Simulation summary

Q: What does LDA give for V3CrPt12 [Im-3m]?
A: The net magnetization is 0.4 Bohr magnetons per atom.

Q: What does AM05 give for the (10-10) surface of TaCrAlC [P63mc] (5.1 Å film)?
A: The net magnetization is 0.5 Bohr magnetons per atom.

Q: What does PBEsol give for the (11-20) facet of Ni5PtCo [R3m] (3.8 Å thick)?
A: The net magnetization is 0.9 Bohr magnetons per atom.

Task: estimate the r2SCAN result for the (100) facet of CoNa3O2 [P4_2/mnm] (9.3 Å thick).
Answer: net magnetization 0.3 Bohr magnetons per atom

Q: What does SOGGA give for the (100) facet of Al4Np [Imma] (8.8 Å thick) (remark: not the ground state; doubtful: the run may have ended in a false, metastable or unconverged electronic or spin state)?
A: The net magnetization is 0.4 Bohr magnetons per atom.

Task: estimate the PBEsol result for Cu3Co3Pt2 [C222].
Answer: net magnetization 0.7 Bohr magnetons per atom

Q: What does PBEsol give for Pd2NiF8 [C2/m] (remark: not the ground state; doubtful)?
A: The net magnetization is 0.2 Bohr magnetons per atom.

Task: estimate the PBEsol result for the (001) facet of SnNi2Ce2 [Immm] (7.7 Å thick).
Answer: net magnetization 0.3 Bohr magnetons per atom

Q: What does r2SCAN give for the (11-20) surface of Co3Ag [P-6m2] (6.4 Å film)?
A: The net magnetization is 1.4 Bohr magnetons per atom.

Task: estimate the MS1 result for a (100) film of Ir8Rh (about 8 Å thick ({110} on the underlying cubic axes), with Co for the outermost Ir).
Answer: net magnetization 0.7 Bohr magnetons per atom

Task: estimate the r2SCAN result for the (110) facet of OsK2Br6 [C2/m] (11.7 Å thick).
Answer: net magnetization 0.2 Bohr magnetons per atom

Task: estimate the v2-sregTM result for ZnCo2Y3 [P4/mmm].
Answer: net magnetization 0.2 Bohr magnetons per atom

Q: What does r2SCAN give for Fe8Co2Pd4CuNi [I4/mmm]?
A: The net magnetization is 1.8 Bohr magnetons per atom.

Task: estimate the LDA result for Mn2Rh4AlSi [P4/mmm].
Answer: net magnetization 1.1 Bohr magnetons per atom

Q: What does TM give for the (001) surface of CrPd2Au6 [C2/m] (6.1 Å film) (remark: not the ground state)?
A: The net magnetization is 0.4 Bohr magnetons per atom.

Task: estimate the HSE06 result for K2NiF4-type CoK2F4 [I4/mmm].
Answer: net magnetization 0.4 Bohr magnetons per atom

Task: estimate the r2SCAN+rVV10 result for the (010) facet of VMgO3 [Cmcm] (5.1 Å thick).
Answer: net magnetization 0.2 Bohr magnetons per atom

Q: What does r2SCAN give for the (11-20) facet of Pd3Co [R-3m] (4.0 Å thick)?
A: The net magnetization is 0.8 Bohr magnetons per atom.

Q: What does MGGAC give for the (101) facet of FeCr4Nb5 [P4/mmm] (12.0 Å thick)?
A: The net magnetization is 0.6 Bohr magnetons per atom.

Q: What does PBEsol+U give for NiSn2F6 [P-3]?
A: The net magnetization is 0.2 Bohr magnetons per atom.

Task: estimate the r2SCAN result for Ni2CoCrS4 [P-42m] (remark: doubtful).
Answer: net magnetization 0.4 Bohr magnetons per atom

Q: What does HSE06 give for the (001) facet of VTiO4 [P2_1/m] (17.9 Å thick)?
A: The net magnetization is 0.2 Bohr magnetons per atom.

Q: What does r2SCAN give for Fe2B [I4/mcm]?
A: The net magnetization is 1.5 Bohr magnetons per atom.
Measurements on Fe2B (I4/mcm) find a saturation moment per atom of 1.27 μB (CuAl2 type).

Q: What does r2SCAN give for the (010) facet of Al6Fe5Mn [Cmmm] (12.1 Å thick)?
A: The net magnetization is 1.1 Bohr magnetons per atom.